Calculated properties

α-cristobalite SiO2(101) surface with 4.9 F atoms per nm², C atom (bonded to 3 H and Al; one of 2 alike) of intact adsorbed AlMe2Cl, coverage 0.61 per nm²
functional: r2SCAN ΔSCF on r2SCAN+rVV10 geometries
remark: its lab check passed, but had no case like this
C 1s BE (vs. E_vac of the adsorbate-free surface, one-point calibration to experiment): 289.09 eV